ordered Mg<sub>0.25</sub>Zn<sub>0.75</sub>O (space group P3m1, #156), Li<sub>i</sub>[0] center, 32-atom supercell, elemental reference states / DFT (PBEsol) / defect formation enthalpy ΔH<sub>f</sub>: 0.16 eV
ZnS (space group I-4m2), neutral S vacancy, under -1% of biaxial strain in the (001) plane, 32-atom cell, S-rich / DFT (PBEsol) / defect formation enthalpy ΔH<sub>f</sub>: 3.70 eV
zirconium dodecaboride (space group Fm-3m, #225) / DFT (PBEsol) / E<sub>form</sub>: -0.23 eV/atom
MgTe (space group F-43m), neutral Te vacancy, 32-atom cell, Mg-rich / DFT-LDA / defect formation enthalpy ΔH<sub>f</sub>: 1.80 eV
ThPd<sub>2</sub>Si<sub>2</sub>(1 0 0) surface (space group I4/mmm, #139), 4.2 Å thick film / r2SCAN meta-GGA / avg. NN distance r<sub>NN</sub>: 2.540 angstrom / slab thickness d between the centres of the outermost atoms: 2.320 angstrom / min. internuclear distance: 2.446 angstrom
Mg<sub>2</sub>TiGeO<sub>6</sub> (space group R3, #146), v<sub>O</sub>[0] center (site 1 of 2), 40-atom supercell, elemental reference states / DFT (PBE) / defect formation enthalpy ΔH<sub>f</sub>: 4.35 eV
WSSe, Br<sub>Se</sub> center in a sheet, on 1 of 12 sublattice sites / DFT (PBEsol) / length of lattice vector a: 3.203 angstrom / vertical distance between the top and bottom atoms: 3.368 angstrom / average distance from the impurity site to the 3 nearest atoms: 2.620 angstrom / areal strain based on area per atom: -0.296 %
TiWO<sub>4</sub> (space group Pc, #7) / PET-OMat-S (machine-learned potential) / θ<sub>D</sub> from the mean sound velocity: 481.3 K
pyrite-type MgTe2 (space group Pa-3), As substituting for Te, 1 in 16 / r2SCAN meta-GGA (remark: doubtful) / net spin magnetic moment per cell: 0.394 Bohr magnetons / largest atomic spin magnetic moment: 0.080 Bohr magnetons
Li3Al2GaO6 (space group C2/m) / MACE-MPA-0 (machine-learned potential) / atomic volume: 8.6 Å^3/atom
La2BiO2 (space group I4/mmm) / SevenNet-l3i5 (machine-learned potential) / E<sub>form</sub>: -2.70 eV/atom
niobium pentoxide(0 1 0) surface (space group Pmmn, #59), 12.9 Å thick film / HSE06@PBE / calculated VBM–CBM gap: 3.09 eV [measured: bulk Nb2O5 (phase not stated): band gap = 3.48 eV]
BiSbTe<sub>3</sub> (space group R3m, #160), 2D sheet, 3-layer-thick film / HSEsol / calculated smallest direct gap: 0.657 eV
TiTaAl<sub>4</sub> (space group Amm2, #38), v<sub>Ti</sub>[0] center, 36-atom supercell / DFT (PBEsol) / average nearest-neighbor outward relaxation at the defect site: -0.029 angstrom / maximum host-atom displacement: 0.057 angstrom
ordered InP<sub>0.8</sub>Sb<sub>0.2</sub> (space group R3m, #160) / DFT (PBEsol) / atomic volume: 27.1 Å^3/atom
Pt<sub>3</sub>Se<sub>4</sub>S<sub>2</sub> (space group R3, #146), 2D sheet, 1-layer / r²SCAN+D3(BJ)-ATM / E<sub>form</sub>: -0.40 eV/atom
tantalum pentoxide (space group Pbam, #55), As<sub>O</sub> center (site 1 of 3), on 1 of 20 sublattice sites / mBJ / net spin magnetic moment per cell: 1 Bohr magnetons / largest atomic spin magnetic moment: 0.487 Bohr magnetons
chalcopyrite CdGeAs2 (space group I-42d), (110) surface, 6.4 Å film / DFT (PBE) / E<sub>vac</sub> − E<sub>CBM</sub>: 4.61 eV
Ge<sub>2</sub>N<sub>2</sub>O (space group Cmc2<sub>1</sub>, #36) / DFT (PBEsol) / E<sub>form</sub>: -0.62 eV/atom
Li<sub>3</sub>TlTe<sub>3</sub> (space group Pm-3m, #221), v<sub>Te</sub>[0] center, 28-atom supercell, elemental reference states / r2SCAN meta-GGA / defect formation enthalpy ΔH<sub>f</sub>: -0.36 eV
Mg<sub>2</sub>ZnO<sub>3</sub> (space group P3m1, #156), Ga<sub>Zn</sub> center (site 1 of 2), on 1 of 6 sublattice sites / DFT-LDA / length of lattice vector a: 3.241 angstrom / lattice parameter c: 15.27 angstrom / average distance from the impurity site to the 4 nearest atoms: 1.881 angstrom / per-atom volume change ΔV/V<sub>0</sub>: 0.887 %
Sn<sub>2</sub>PbO<sub>4</sub> (space group P4<sub>2</sub>/mbc, #135) / optB86b-vdW (remark: doubtful: it includes the strain energy of another functional's geometry) / E<sub>form</sub>: -1.30 eV/atom
ordered In<sub>0.75</sub>Ga<sub>0.25</sub>Te<sub>0.5</sub>Se<sub>0.5</sub> (space group Cm, #8), 2D sheet, 1-layer / PBE+D3 (remark: doubtful) / VBM depth below vacuum: 5.62 eV
Ga<sub>2</sub>AlAs<sub>3</sub> (space group I-4m2, #119), v<sub>As</sub>[0] center (next to 4 Ga), in-plane strain: +1% biaxial, plane: (001), cell size: 30 atoms, μ<sub>i</sub> = μ<sub>i</sub>(pure element) / PET-OMat-S (machine-learned potential) / defect formation enthalpy ΔH<sub>f</sub>: 3.05 eV